Crystal; System; Theory; Remark; C_Q(¹⁷O) [MHz]; Electric field gradient asymmetry parameter
InGaZnO4 in the amorphous state; "O atom (neighbours Ga at 1.82 Å (which has 4 O), Zn at 1.92 Å (4 O), Zn at 2.01 Å (4 O); 3.04 Å from the defect) at an O vacancy holding two H (charge 0; as two H on metals; the missing O was bonded to 1 Ga and 3 Zn; nearest metals Zn at 1.7 Å, Zn at 1.9 Å, Zn at 2.5 Å, Ga at 3.1 Å and In at 3.4 Å)"; DFT-r2SCAN; "such values missed their lab check; a learned potential made the glass"; 4.89; 0.81